DFT-HSE06 predicts that the zinc chromium fluoride ZnCr2F12 (P-1, #2) has a size of the largest magnetic moment inside any chromium atomic sphere of 0.83 Bohr magnetons.

DFT-r2SCAN gives the lanthanum platinum arsenide La2Pt6As (C2/m, #12) a distance between the nearest platinum and arsenic atoms of 2.51 Å and a distance between the nearest lanthanum and platinum atoms of 3.00 Å.

r2SCAN+U predicts that cubic perovskite potassium trifluoromanganate (Pm-3m, #221) has an average volume of potassium atoms by Bader partitioning of 19.2 Å^3, an average volume of manganese atoms by Bader partitioning of 9.5 Å^3 and an average volume of fluorine atoms by Bader partitioning of 15.1 Å^3.

r2SCAN+U gives FeTe3O7Br (P21/c, #14) an average net Bader charge per Fe atom of 1.94 e, an average net Bader charge per Te atom of 2.42 e, an average net Bader charge per Br atom of -0.62 e and an average net Bader charge per O atom of -1.23 e.

r2SCAN+rVV10 gives TlH2I (Pmmn, #59) a hole mass along the a-axis of 0.34 m_e, a hole effective mass along [010] of 0.46 m_e and a m_h* (∥ c) of 42 m_e.

DFT-HSE06 gives the lutetium gold antimonide Lu3Au3Sb4 (I-43d, #220) a calculated lowest direct bandgap of 1.18 eV, a calculated E_g^SOC of 0.92 eV and a calculated SOC-corrected minimum direct gap of 1.05 eV.

DFT-r2SCAN gives intermetallic BaZnGa (P-1, #2) a ρλ product along the least favorable axis of 53.5 ×10⁻¹⁶ Ω m².

DFT-r2SCAN predicts that Sc2MgCu2Au2Al (P-4m2) has an EFG V_zz (Mg) of -0.32 ×10²¹ V/m², a (V_xx − V_yy)/V_zz at the Mg site of 0.00, a modulus of the magnesium nuclear quadrupole coupling e²Qq/h of 1.54 MHz, a highest Mg NQR frequency of 0.462 MHz, an EFG V_zz (Cu) of 1.10 ×10²¹ V/m² and a (V_xx − V_yy)/V_zz at the Cu site of 0.80.

DFT-r2SCAN gives the magnesium hafnium zirconium nitride MgHfZr2N4 (P2/m, #10) an average volume of magnesium atoms by Bader partitioning of 4.8 Å^3, an average volume of hafnium atoms by Bader partitioning of 10.8 Å^3, an average volume of zirconium atoms by Bader partitioning of 11.2 Å^3 and an average volume of nitrogen atoms by Bader partitioning of 13.7 Å^3.

DFT-r2SCAN predicts that TaRuAs (Pnma) has a reflectance at 450 nm of 52 %, a reflectance at 550 nm of 55 %, a reflectance at 633 nm of 55 % and a reflectance at 650 nm of 55 %.

DFT-r2SCAN predicts that TaNb3Ru6 (P21/m) has an average net Bader charge per Ta atom of 1.31 e, an average net Bader charge per Nb atom of 1.24 e and an average net Bader charge per Ru atom of -0.84 e.

r2SCAN+U+rVV10 shifted to the HSE06 gap gives MgFe2I8 (C2/m) a long-wavelength refractive index of 2.24, a high-frequency dielectric constant of 5.00, an index of refraction at 589 nm of 2.78, a static electronic birefringence of 0.182, a birefringence at a wavelength of 589 nm of 0.617 and an energy at which direct absorption first reaches 1 per micrometre of 2.15 eV.

r2SCAN shifted to the HSE06 gap gives CaO2 (Pna21) an energy at which direct absorption first reaches 1 per micrometre of 5.89 eV, a calculated absorption edge offset above E_g of 0.07 eV, an energy at which direct absorption first reaches 10 per micrometre of 6.12 eV, an α_direct at λ = 589 nm of 0.00 per μm and an ideal solar cell efficiency for a 0.5 μm thick absorber with direct absorption only of 0.0 %.

DFT-r2SCAN predicts that intermetallic Hf2PdZn3 (P6/mmm, #191) has an unscreened Drude plasma energy of 4.04 eV, a minimum unscreened plasma energy over polarizations of 3.24 eV, a lowest bulk plasmon energy of 14.24 eV, a plasmonic quality factor −ε_1/ε_2 at 633 nm of 0.10, a solar energy absorption of an opaque layer of 41 % and a luminous transmittance of a 10 nm thick film of 27 %.

r2SCAN+U predicts that the calcium manganese scandium oxide Ca2MnScO6 (P21/c, #14) has a plasma frequency ω_p of 0.92 eV, a √⟨v_F²⟩ of 0.71 ×10⁵ m/s, a resistivity–mean free path product (ρλ) of 46.0 ×10⁻¹⁶ Ω m², a smallest principal plasma frequency of 0.73 eV, a largest principal plasma frequency of 1.18 eV and a resistivity–mean free path product along the best axis of 31.3 ×10⁻¹⁶ Ω m².

r2SCAN+rVV10 predicts that C17H17N3O (P21, #4) has an EFG V_zz (O) of -18.2 ×10²¹ V/m², a (V_xx − V_yy)/V_zz at the O site of 0.94, a modulus of the oxygen nuclear quadrupole coupling e²Qq/h of 11.3 MHz and a highest O NQR frequency of 3.01 MHz.

DFT-r2SCAN predicts that the molybdenum manganese arsenide MoMnAs (F-43m, #216) has an atomic volume of 14.7 Å3/atom.

DFT-r2SCAN predicts that the zirconium cobalt germanide Zr2CoGe2 (C2/m, #12) has a DOS at E_F of 0.36 per eV per atom.

r2SCAN+rVV10 gives C10H8Br2Cl2CuN2 (P21/c, #14) a per-atom electron population of the occupied C(2p) states of 2.8, an occupied C 2p band center relative to the valence band maximum of -5.56 eV, a per-atom electron population of the occupied Br(4p) states of 5.0, an occupied Br 4p band center relative to the valence band maximum of -2.73 eV, a per-atom electron population of the occupied Cl(3p) states of 5.6 and an occupied Cl 3p band center relative to the valence band maximum of -1.73 eV.

DFT-r2SCAN gives ZrTiPd2Sn2 (Pm) a valence-band hole effective mass at an angle of 6° to a of 0.98 m_e and an effective mass of holes in the plane normal to that direction of 1.1 m_e.

DFT-r2SCAN predicts that ordered Hf0.5Ti1.5Mn (P4/mmm, #123) has a reflectance at 450 nm of 43 %, a reflectance at 550 nm of 43 %, a reflectance at 633 nm of 49 % and a reflectance at 650 nm of 50 %.

r2SCAN+rVV10 predicts that Tl3PaV2Se6 (C2/m) has a VB1–VB2 splitting in the spin channel of the VBM of 0.00 eV.

r2SCAN+U+rVV10 gives KMgCrBr6 (P-31c) a CBM effective mass of 17.00 m_e.

r2SCAN+rVV10 predicts that the cesium zinc chromium sulfide Cs2ZnCrS4 (Fddd, #70) has an average net Bader charge per Cs atom of 0.83 e, an average net Bader charge per Zn atom of 0.88 e, an average net Bader charge per Cr atom of 1.37 e and an average net Bader charge per S atom of -0.98 e.

r2SCAN+SOC predicts that AuCr3O8 (C2/m) has a magnetic anisotropy energy density of 0.067 MJ/m³ and a magneto-crystalline anisotropy energy E_MCA of 0.076 meV per magnetic atom.

DFT-r2SCAN predicts that intermetallic NiRhCu6 (Amm2, #38) has an interband part of Im ε(ω) at a photon energy of 3 eV of 10 and an interband part of Im ε(ω) at a photon energy of 5 eV of 4.9.

DFT-r2SCAN predicts that the iron gold oxide Fe2AuO (Ima2, #46) has a formation energy per atom of -0.48 eV/atom.

DFT-r2SCAN predicts that intermetallic CaCo4Sn6 (I-42m, #121) has an interband part of Im ε(ω) at a photon energy of 3 eV of 20 and an interband part of Im ε(ω) at a photon energy of 5 eV of 10.

DFT-r2SCAN gives ordered ScSb0.5P0.5 (R-3m, #166) a reflectance at 450 nm of 45 %, a reflectance at 550 nm of 40 %, a reflectance at 633 nm of 37 % and a reflectance at 650 nm of 37 %.

DFT-r2SCAN predicts that intermetallic MgZrPd2Ga2 (P-3m1, #164) has a plasma frequency ω_p of 5.54 eV, a √⟨v_F²⟩ of 6.14 ×10⁵ m/s, a resistivity–mean free path product (ρλ) of 10.3 ×10⁻¹⁶ Ω m², a smallest principal plasma frequency of 5.25 eV, a largest principal plasma frequency of 6.07 eV and a resistivity–mean free path product along the best axis of 8.58 ×10⁻¹⁶ Ω m².

DFT-r2SCAN predicts that intermetallic RbInSn (P4/nmm, #129) has an atomic volume of 36.1 Å3/atom.

DFT-r2SCAN predicts that the lanthanum iridium germanide La5Ir2Ge (I4/mcm, #140) has an EFG V_zz (Ge) of -2.87 ×10²¹ V/m², a (V_xx − V_yy)/V_zz at the Ge site of 0.00, a modulus of the germanium nuclear quadrupole coupling e²Qq/h of 13.6 MHz and a highest Ge NQR frequency of 2.27 MHz.